According to GGA-PBEsol, Cd<sub>Ga</sub> in tetragonal Ga<sub>2</sub>Ru<sub>2</sub>LaB in P4/mmm (substitution level 1/8) has a substitution energy of 1.26 eV. At the PET-OMAD-S (machine-learned potential) level, V substituting for As in Cu3AsS4 in P-43m (1 in 4) shows a substitution energy of -2.33 eV. At the HSE level, Br<sub>Se</sub> (4-fold site) in orthorhombic CuScBaSe<sub>3</sub> in Cmcm (substitution level 1/18) shows a substitution energy of 1.12 eV. At the HSE level, Os<sub>Ir</sub> in tetragonal IrMoO<sub>6</sub> in P4/mnc (substitution level 1/4) (remark: doubtful: the cell isn't fully relaxed) shows a substitution energy of -3.29 eV. According to SevenNet-l3i5 (machine-learned potential), Ir<sub>Nb</sub> (6-fold site) in trigonal Nb<sub>4</sub>Ba<sub>5</sub>O<sub>15</sub> in P-3m1 (substitution level 1/4) has a substitution energy of 7.18 eV. According to GGA-PBEsol, Ni<sub>Ga</sub> in tetragonal AlGa<sub>2</sub>InSb<sub>4</sub> in P-42m (substitution level 1/8) has a substitution energy of 1.27 eV. At the GGA-PBEsol level, Ni<sub>Au</sub> (next to 6 Ga and 3 Sc) in trigonal GaAuSc in P31m (substitution level 1/9) shows a substitution energy of -0.03 eV. At the r²SCAN+rVV10 level, Sb<sub>Ti</sub> in orthorhombic Ti<sub>2</sub>ZrN<sub>4</sub> in Cmcm (substitution level 1/12) shows a substitution energy of 5.32 eV.